Calculated properties

When Sn4NiCo (space group P4/mmm) is calculated with MACE-MPA-0 (machine-learned potential), the elastic tensor component C44 is 24.85 GPa, the Poisson's ratio (Voigt–Reuss–Hill average) is 0.316, the polycrystalline longitudinal elastic wave velocity v_l is 3.919 km/s, the transverse elastic wave velocity in the polycrystal is 2.032 km/s and the elastic-constant Debye temperature T_D is 248.6 K. We ran SevenNet-0 (machine-learned potential) on Sn6C5Ge (space group P3m1) and found that its elastic tensor component C44 is 36.08 GPa.